With r2SCAN meta-GGA, we obtain for a two-dimensional structure of HfTiV2Se8 (C2/m) (1 layer) a work function of 5.70 eV.
With HSE06 hybrid DFT, we obtain for a slab model of the (100) surface of ScTe4 (about 13 Å thick, with Se for the outermost Te) a work function of 5.42 eV.
With DFT (PBEsol), we obtain for a slab model of the (10-11) surface of iron monostannide (about 8 Å thick, with In for the outermost Sn) a work function of 4.28 eV.
Calculations on the (100) surface plane of Hf5C4N (C2/m) (14.1 Å film) with HSE06 hybrid DFT yield a work function of 4.10 eV.
With HSE06 hybrid DFT, we obtain for the (001) surface plane of Au6CuIn2 (P4_2/mnm) (4.0 Å film) (remark: doubtful) a work function of 3.91 eV.
Calculations on the (110) surface plane of MgIrAgIn (F-43m) (6.8 Å film) with HSE06 hybrid DFT yield a work function of 4.32 eV.
Calculations on the (100) surface plane of CaAuBi2 (I4/mmm) (11.7 Å film) with HSE06 hybrid DFT yield a work function of 3.95 eV.
With r2SCAN meta-GGA, we obtain for the (11-20) surface plane of CoPt2Cu (R3m) (5.3 Å film) a work function of 4.96 eV.
Calculations on the (010) surface plane of Ca2PtP (Amm2) (8.6 Å film) with MS-B86bl yield a work function of 2.77 eV.
Calculations on the (101) surface plane of Cs2IrCl4Br2 (I4/mmm) (11.9 Å film) with DFT-LDA yield a work function of 5.79 eV.
With DFT (PBEsol), we obtain for the (100) surface plane of SrCa2Cu9 (C2/m) (8.4 Å film) a work function of 3.38 eV.
With r2SCAN meta-GGA, we obtain for the (100) surface plane of VPtB (Cmcm) (9.3 Å film) a work function of 4.81 eV.
With r²SCAN+SOC, we obtain for the (001) surface plane of HfTi4C2N3 (C2/m) (19.3 Å film) a work function of 3.73 eV.
Calculations on the (100) surface plane of Rh2ZnIn2 (P4/mbm) (9.8 Å film) with r²SCAN+SOC yield a work function of 4.28 eV.
With HSE06 hybrid DFT, we obtain for the (100) surface plane of RuRh4Pt4 (I4/mmm) (16.3 Å film) a work function of 4.75 eV.
With HSE06 hybrid DFT, we obtain for the (110) surface plane of Ti4FeZn (P4/mmm) (10.4 Å film) a work function of 4.24 eV.
Calculations on the (110) surface plane of Ta3W2Ru (P4/mmm) (9.0 Å film) with optB88-vdW yield a work function of 4.97 eV.
Calculations on the (100) surface plane of Ta3Si (I-4) (10.2 Å film) with DFT (PBEsol) yield a work function of 4.19 eV.
With DFT (PBEsol), we obtain for the (110) surface plane of HfNb2CN2 (I4mm) (6.7 Å film) a work function of 3.03 eV.
With r²SCAN+rVV10, we obtain for the (110) surface plane of Ti4NiZn (P4/mmm) (6.3 Å film) a work function of 4.07 eV.
With r²SCAN+SOC, we obtain for the (110) surface of CaLaCuGa (F-43m) (10.2 Å film) a work function of 3.01 eV.
Calculations on the (110) surface of RhPdZnAl (P4mm) (6.4 Å film) with DFT (PBEsol) yield a work function of 4.82 eV.
Calculations on the (001) surface plane of NiCuTe (P4/nmm) (5.8 Å film) with HSE06 hybrid DFT (remark: doubtful) yield a work function of 4.69 eV.
Calculations on a slab model of the (100) surface of Sc3SiSe (about 15 Å thick (on the ordered crystal's own axes)) with HISS (remark: doubtful: this k-mesh is coarse for a metal) yield a work function of 2.94 eV.
With DFT-LDA, we obtain for the (010) surface plane of Rh5Si3 (Pbam) (5.1 Å film) a work function of 4.34 eV.
With TM, we obtain for the (11-20) surface of Zn2WMoN4 (P-6m2) (7.2 Å film) (remark: doubtful) a work function of 4.06 eV.
With HISS, we obtain for the (100) surface of Sc2RuZn4 (P4/nmm) (6.7 Å film) a work function of 4.06 eV.
With DFT-LDA, we obtain for the (10-11) surface plane of Ca4S3 (R-3m) (3.4 Å film) a work function of 2.77 eV.
Calculations on the (100) surface plane of SrRhGa3 (I4mm) (13.0 Å film) with DFT (PBEsol) (remark: doubtful: the cell's symmetry or starting geometry may have kept it from a lower structure) yield a work function of 3.55 eV.
Calculations on the (001) surface of Ti2As (I4/mmm) (21.1 Å film) with DFT-LDA yield a work function of 3.49 eV.
Calculations on the (110) surface plane of Ba2LuWO6 (Fm-3m) (11.7 Å film) with DFT (PBEsol) yield a work function of 3.41 eV.
Calculations on the (110) surface plane of Ta2MoPd (P4/mmm) (9.1 Å film) with DFT (PBEsol) yield a work function of 4.68 eV.